First-principles data

At the DD-RSH-CAM level, Sn at the Sb position (Sn(Sb)) in antimonselite (Sb2Se3) (Wyckoff 4c, CN = 5 (Se), d_avg = 2.84 Å) shows a shortest Sn–Se bond length, q = +1 of 2.53 angstrom, an off-center distance of the Sn dopant, charge state +1 of 0.55 angstrom, a shortest Sn–Se bond length, q = -1 of 2.73 angstrom and an off-center distance of the Sn dopant, charge state -1 of 0.22 angstrom.